Simulation summary

Formula & Method & W_sep [J/m^2] & Minimum atom–atom distance between film and substrate [Å] & Contact potential difference Φ(CuS2) − Φ(TiAl3) [eV] \\
\hline
pyrite CuS2(100)/tetragonal TiAl3(001) junction & r2SCAN+rVV10 & 3.08 & 2.26 & 0.965 \\